Nb(OEt)5 adsorbed on α-cristobalite SiO2(101) with 4.9 single silanols per nm², not dissociated, surface concentration 0.61E14 cm-2 | HSE06-D3//r2SCAN+rVV10 (remark: the same calculation in r2SCAN+rVV10 missed its lab check; counts from the monomer, though the vapour can be largely dimers) | Ead (negative values indicate attraction to the surface) -1.50 eV
Te(tBu)2 adsorbed on hydroxylated α-Al2O3(0001), with 15.3 bridging OH per nm², not dissociated, surface concentration 0.73E14 cm-2 | HSE06-D3//r2SCAN+rVV10 (remark: not checked against measurements) | Ead (negative values indicate attraction to the surface) -1.01 eV
Si2Cl6 on Si(100)(2×1) with a single NH2 and a single H on each dimer, the NH2 groups aligned on one side of the row, not dissociated, surface concentration 0.85E14 cm-2 | HSE06-D3//r2SCAN+rVV10 (remark: not checked against measurements) | Ead (negative values indicate attraction to the surface) -0.79 eV